Simulation summary

When the reaction O-VO(OiPr)2* + H2O → O-V(OH)2(OiPr)2* (addition across a double bond; following O-H* + VO(OiPr)3 → O-VO(OiPr)2* + iPrOH; the grafted V is bonded to one O of the surface) on α-cristobalite SiO2(101) with 4.9 single silanols per nm² (1.63 nm² cell) is calculated with r²SCAN+rVV10 (remark: not checked against measurements), the E_ads before reaction (negative = bound) is -0.73 eV, the reaction energy relative to the separated reactants is 0.13 eV and the reaction energy at the most stable site found, from separated reactants to product is 0.00 eV.